Crystal	Space group	Method	Crystallographic density Dx [g/cc]	Decomposition energy (negative if stable) [meV/atom]	Cohesive energy [eV/atom]	Electronic density of states at the Fermi level N(EF) [per eV per atom]	measured
CuS	R-3m	r2SCAN+rVV10	4.66	19	3.88	0.36	CuS (P63/mmc): density 4.6 g/cm³ (288 to 298 K), cohesive energy 670.2 kJ/mol (298 K)